At the HSE06 hybrid DFT level, a (0001)-oriented surface of rhombohedral Mg-Ir-Cu compound Mg₄IrCu₂ (R3̄m, No. 166) (21.1 Å slab) shows a DOS within ~0.2 eV of EF of 0.425 states/eV per atom.

According to DFT (PBEsol), a (001)-oriented surface of tetragonal V-Cu-Al compound VCuAl (P4/nmm, No. 129) (8.4 Å slab) has a work function Φ of 4.57 eV.

At the r2SCAN meta-GGA level, rhombohedral V₂CrGaO₆ (vanadium chromium gallium oxide) (R3, No. 146) shows a max. atomic spin moment ms of 2.441 μB.

According to PET-OMat-S (machine-learned potential), tetragonal Mn-Fe-Co-Ni compound Mn₁₀FeCoNi₈ (I4/m, No. 87) has a polycrystalline transverse sound velocity of 2.767 km/s and a Debye temperature from elastic constants of 401.3 K.

At the SOGGA level, a neutral interstitial O atom (Oᵢ) in hexagonal Ti-Co compound Ti₅Co₃ (P6₃/mcm, No. 193) (32-atom host supercell) shows a DOS within ~0.4 eV of EF of 1.141 states/eV per atom.

According to DFT-LDA, the neutral Sb self-interstitial (Sbᵢ) in triclinic Al₃In₃P₄Sb₂ (P1, No. 1) (48-atom host supercell) (remark: doubtful) has a total magnetization of the cell of 0.000 μB and a max. atomic spin moment ms of 0.000 μB.

According to DFT (PBEsol), a (101̄0)-oriented surface of rhombohedral Sc-Pd-Au-Ga compound Sc₄Pd₂AuGa (R3̄m, No. 166) (5.4 Å slab) has a surface energy γ of 1.48 J m-2.

According to r2SCAN+D3(BJ)-ATM, a neutral F-site vacancy (VF) (site 1 of 2) in monoclinic AlCsF₄H₄O₂ (C2/c, No. 15) (24-atom host supercell) has a total magnetization of the cell of 1 μB and a max. atomic spin moment ms of 0.046 μB.

At the HISS level, a sheet of PtS2Cl2 (C2/m) (3 layers) shows an electron affinity (EA) of 6.05 eV.

According to HSE06 hybrid DFT, a (112̄0)-oriented surface of rhombohedral Hf₂InN (hafnium indium nitride) (R3m, No. 160) (6.4 Å slab) has a work function Φ of 3.40 eV.

According to MS2, Fe incorporated on the Te sublattice (FeTe) (6-fold site) in rhombohedral O₉Te₄ (R3̄, No. 148) (1 out of 8) (remark: doubtful: the moment doesn't fit the electron count, so bands are partly filled on this k-mesh) has a calculated largest eigenvalue gap in the neighborhood of the Fermi level of 0.897 eV and a calculated energy of the lowest unoccupied state relative to the highest occupied state of 0.000 eV.

According to HSEsol, a (010)-oriented surface of monoclinic Li₂PbO₃ (lithium lead oxide) (C2/c, No. 15) (9.3 Å slab) has a calculated bandgap of 2.84 eV.

According to optB88-vdW, a (010)-oriented surface of orthorhombic BaZnO₂ (barium zinc oxide) (Pna2₁, No. 33) (11.0 Å slab) has an ionisation energy of 3.87 eV.

At the r2SCAN meta-GGA level, orthorhombic Al₂GaNP₂ (Imm2, No. 44) shows a Voigt–Reuss–Hill shear modulus of 64.85 GPa, a VRH Young's modulus of 162.4 GPa, a ν_VRH of 0.252, a longitudinal sound speed in the polycrystalline material of 7.712 km/s, a polycrystalline transverse sound velocity of 4.438 km/s and a Debye temperature from elastic constants of 573.1 K.

At the HSE06 hybrid DFT level, a neutral Pd-site vacancy (VPd) (site 2 of 7) in orthorhombic Pt-Pd-Bi compound PtPd₁₄Bi (Amm2, No. 38) (32-atom host supercell) shows a DOS within ~0.4 eV of EF of 1.030 states/eV per atom.

According to HSE06 hybrid DFT, the (10-11) surface of Pt2Au3 (R-3m) (7.3 Å film) has a work function Φ of 5.46 eV.

At the HSE06 hybrid DFT level, a (100)-oriented surface of monoclinic LaHfNbN₃ (lanthanum hafnium niobium nitride) (P2₁/m, No. 11) (11.1 Å slab) shows a calculated bandgap of 0.00 eV.

According to PBEsol+DMFT, tetragonal Ta-Nb-Cr-Fe compound TaNbCrFe (P4mm, No. 99) has a largest paramagnetic-state d-shell local moment at long times of 0.431 μB, a largest equal-time local magnetic moment of any d shell of 1.850 μB and a quasiparticle mass renormalisation of 1.459.

According to DFT (PBEsol), ScZrNi2 (Fm-3m) has a V/N of 15.5 Å^3/atom.

At the DFT (PBEsol) level, a (010)-oriented surface of orthorhombic Rh-Co-Cu-Al compound RhCoCuAl₃ (Amm2, No. 38) (10.4 Å slab) shows a calculated bandgap of 0.00 eV.

At the r2SCAN meta-GGA level, cubic CaO₆Ra₂Se (Fm3̄m, No. 225) shows a unit cell dimension a of 8.339 Å, a density of 7.641 g/cm^3, a mean nearest-neighbour distance of 2.108 Å and a minimum interatomic distance of 1.832 Å.

At the HSE06 hybrid DFT level, a (100)-oriented surface of tetragonal V₂MoO₆ (vanadium molybdenum oxide) (P4₂/mnm, No. 136) (9.3 Å slab) (remark: doubtful) shows an electron affinity (EA) of 5.47 eV.

According to rVV10, a neutral interstitial Cu atom (Cuᵢ) in monoclinic GaIn₃Se₂Te₂ (Pm, No. 6) (32-atom host supercell, chemical potentials taken from the elemental phases) (remark: doubtful) has a formation energy of 1.09 eV.

According to HISS, tetragonal Rh-Pt-Cu-Ni compound RhPt₂CuNi₄ (I4/mmm, No. 139) has a DOS within ~0.4 eV of EF of 0.369 states/eV per atom, a spin polarisation near the Fermi level of -33.26 % and a max. atomic spin moment ms of 0.960 μB.